cubic AlP(110) on top of cubic K2Pt(110) was studied in r2SCAN+rVV10, where its work of separation equals 1.17 J/m², its minimum atom–atom distance between film and substrate equals 2.53 Å and its interfacial dipole equals 2.50 eV.
Within r2SCAN+rVV10, tetragonal BaAl2Te4(100) on top of hexagonal MoSe2(0001) is found to have a work of separation of 0.196 J/m², a minimum atom–atom distance between film and substrate of 3.66 Å and an interfacial dipole of -0.114 eV.